Calculated properties

DFT-r2SCAN gives the (110) surface of TiFe2Rh (space group F-43m) (4.2 Å film) (remark: doubtful) a workfunction of 4.36 eV.
r2SCANh gives Pb4SSe3 (space group P4/mmm) a computed E_gap of 1.00 eV.
r2SCAN+rVV10 gives orthorhombic Hf₃Zr₂ScCoBi₂ (space group Ama2, No. 40) an average volume per atom of 21.4 Å^3/atom.
SOGGA predicts that monoclinic MgZnIn₂As₂Se₂ (space group Pm, No. 6) has an average volume per atom of 26.2 Å^3/atom.
PET-MAD-S 1.6 (machine-learned potential) gives the (111) face of cubic SrTl₃ (space group Pm3̄m, No. 221) (film 11.3 angstroms in thickness) a surface energy per unit area of 0.48 J/m².
DFT-HSE06 predicts that B_Mn (q = 0) in orthorhombic MoMn₂B₄ (space group Immm, No. 71) (35-atom cell, μi = μi(pure element)) (remark: doubtful: it includes the strain energy of another functional's geometry) has an E_form of 3.04 eV.
TM gives BaPdCuSb2 (space group P4/nmm) (remark: doubtful) a D(E) averaged from about 0.2 eV below to about 0.2 eV above EF of 0.368 states/eV per atom.
DFT-PBEsol predicts that Zn_In in triclinic H₂InAsO₅ (space group P1̄, No. 2) (1/4 substitution) has a net μ_spin per cell of 1 Bohr magnetons and a highest spin moment of any atom of 0.286 Bohr magnetons.